One impact of a neutral 15 eV He atom on W(100) without adsorbates (incident along the normal, on a line that passes 1.29 Å from W at the top and 1.64 Å from W at the top, slab at 0 K, depths below the host's highest atom, negative above it) was studied in r²SCAN molecular dynamics (remark: one trajectory, not a mean), where its kinetic energy (KE) of the substrate atoms at a simulation time of 17.3 fs equals 0.33 eV, its kinetic energy (KE) of the substrate atoms at a simulation time of 23.1 fs equals 1.46 eV, its kinetic energy (KE) of the substrate atoms at a simulation time of 32.9 fs equals 2.36 eV, its kinetic energy (KE) of the substrate atoms at a simulation time of 42 fs equals 2.70 eV, its kinetic energy (KE) of the substrate atoms at a simulation time of 51 fs equals 2.27 eV and its kinetic energy (KE) of the substrate atoms at a simulation time of 59.3 fs equals 1.78 eV.

Within r²SCAN molecular dynamics, one impact of a neutral 25 eV Ar atom on Si(100)-(2×1) surface with all dimers doubly occupied by Br (one per dimer atom) (incident along the normal, aimed at a point 0.1 Å from the highest Si atom, on a line that passes 0.77 Å from Br 2.1 Å above the top and 0.10 Å from Si at the top, slab at 0 K, depths below the host's highest atom, negative above it) (remark: one trajectory, not a mean) is found to have a kinetic energy (KE) of the substrate atoms at a simulation time of 1.2 fs of 0.00 eV, a kinetic energy (KE) of the substrate atoms at a simulation time of 7.1 fs of 0.00 eV, a kinetic energy (KE) of the substrate atoms at a simulation time of 13 fs of 0.00 eV, a kinetic energy (KE) of the substrate atoms at a simulation time of 19.2 fs of 0.15 eV, a kinetic energy (KE) of the substrate atoms at a simulation time of 26.9 fs of 3.90 eV and a kinetic energy (KE) of the substrate atoms at a simulation time of 28.7 fs of 6.01 eV.

Within r²SCAN molecular dynamics, one impact of a neutral 35 eV Ar atom on fluorinated m-HfO2(-111) slab with F coverage of 18.3 nm⁻² (incident along the normal, on a line that passes 1.14 Å from F 1.0 Å above the top and 1.30 Å from Hf 0.5 Å below the top, slab at 0 K, depths below the host's highest atom, negative above it) (remark: one trajectory, not a mean) is found to have a kinetic energy (KE) of the substrate atoms at a simulation time of 29 fs of 6.34 eV, a kinetic energy (KE) of the substrate atoms at a simulation time of 39.8 fs of 13.71 eV, a kinetic energy (KE) of the substrate atoms at a simulation time of 78.3 fs of 11.65 eV, a kinetic energy (KE) of the substrate atoms at a simulation time of 107.6 fs of 11.95 eV, a kinetic energy (KE) of the substrate atoms at a simulation time of 121.3 fs of 12.73 eV and a kinetic energy (KE) of the substrate atoms at a simulation time of 148.2 fs of 11.95 eV.

Within r²SCAN molecular dynamics, one impact of a neutral 6.8 eV Xe atom on bare Pt(111) (incident at 45° from the normal, on a line that passes 1.17 Å from Pt at the top and 1.94 Å from Pt at the top, slab at 0 K, depths below the host's highest atom, negative above it) (remark: one trajectory, not a mean) is found to have a kinetic energy (KE) of the substrate atoms at a simulation time of 1.3 fs of 0.00 eV, a kinetic energy (KE) of the substrate atoms at a simulation time of 24 fs of 0.00 eV, a kinetic energy (KE) of the substrate atoms at a simulation time of 44.4 fs of 0.00 eV, a kinetic energy (KE) of the substrate atoms at a simulation time of 64.9 fs of 0.00 eV, a kinetic energy (KE) of the substrate atoms at a simulation time of 85.9 fs of 0.02 eV and a kinetic energy (KE) of the substrate atoms at a simulation time of 108.7 fs of 0.27 eV.

One impact of a neutral 56 eV Ar atom on (0001) surface of graphite (incident along the normal, aimed at a point 0.1 Å from the highest C atom, on a line that passes 0.10 Å from C at the top and 1.36 Å from C at the top, slab at 0 K, depths below the host's highest atom, negative above it) was studied in r²SCAN molecular dynamics (remark: the total energy wasn't well conserved; one trajectory, not a mean), where its kinetic energy (KE) of the substrate atoms at a simulation time of 31.7 fs equals 19.17 eV, its kinetic energy (KE) of the substrate atoms at a simulation time of 70 fs equals 13.50 eV, its kinetic energy (KE) of the substrate atoms at a simulation time of 90.1 fs equals 12.07 eV, its kinetic energy (KE) of the substrate atoms at a simulation time of 104.1 fs equals 10.88 eV, its kinetic energy (KE) of the substrate atoms at a simulation time of 117.2 fs equals 14.03 eV and its kinetic energy (KE) of the substrate atoms at a simulation time of 130.4 fs equals 14.03 eV.

Within r²SCAN molecular dynamics, one impact of a neutral 25 eV Ar atom on bare Cu(111) (incident along the normal, on a line that passes 1.39 Å from Cu at the top and 1.43 Å from Cu at the top, slab at 0 K, depths below the host's highest atom, negative above it) (remark: one trajectory, not a mean) is found to have a kinetic energy (KE) of the substrate atoms at a simulation time of 1.2 fs of 0.00 eV, a kinetic energy (KE) of the substrate atoms at a simulation time of 7.1 fs of 0.00 eV, a kinetic energy (KE) of the substrate atoms at a simulation time of 13 fs of 0.00 eV, a kinetic energy (KE) of the substrate atoms at a simulation time of 19.1 fs of 0.01 eV, a kinetic energy (KE) of the substrate atoms at a simulation time of 25.5 fs of 0.26 eV and a kinetic energy (KE) of the substrate atoms at a simulation time of 30.1 fs of 1.76 eV.